DFT results

When the reaction MoO2Cl2(g) + 5 SiH2I2(g) → MoSi2(s) + SiCl2(g) + 2 SiO(g) + 5 H2(g) + 10 I(g) is calculated with optB88-vdW//rev-vdW-DF2 (remark: this method missed its lab check, putting depositions too far uphill), the ΔE_elec of reaction is 19.28 eV, the Gibbs free energy change at 200 °C for gaseous reactants and products each at 1 bar is 13.00 eV, the Gibbs free energy change at 300 °C for gaseous reactants and products each at 1 bar is 11.73 eV and the Gibbs free energy change at 400 °C for gaseous reactants and products each at 1 bar is 10.46 eV.

We ran HSE06 on r²SCAN geometries on a Ga atom (bonded to 4 O at 1.84 to 1.86 Å) in amorphous InGaZnO4 (a-InGaZnO4) (defect-free, quenched sample 3) (remark: such values missed their lab check; a learned potential made the glass; the sign means little, as η is near 1) and found that its nuclear quadrupole coupling constant C_Q of ⁷¹Ga is 11.2 MHz.

We ran r²SCAN on an O atom (bonded to 2 Ga and 1 Zn; 3.04 Å from the defect) at an O vacancy holding two H (charge 0; as two H on metals; the missing O was bonded to 2 Ga and 1 Zn; nearest metals Ga at 1.7 Å, Zn at 2.0 Å, Ga at 2.0 Å, Ga at 3.1 Å and In at 3.4 Å) in amorphous multicomponent oxide with In, Ga and Zn cations in a mole ratio of 1:3:2 (remark: such values missed their lab check; a learned potential made the glass) and found that its ¹⁷O quadrupole coupling constant (C_Q) is 5.66 MHz and its electric-field-gradient (EFG) asymmetry η is 0.53.

We ran r²SCAN+rVV10 on Au6/W(110) (unreacted with the surface) (remark: this method missed its lab check; a larger cell may hold a lower, longer shape) and found that its energy of the heaped or upright form less the flat-lying form is 0.75 eV.